Compound  Space group  experimental value  Theory  Density [g/cm³]  Energy above competing phases [meV/atom]
CsDyCdSe3  Cmcm  density 5.755 g/cm³ (orthorhombic, 153 K, X-ray density)  HSE06  5.52  -5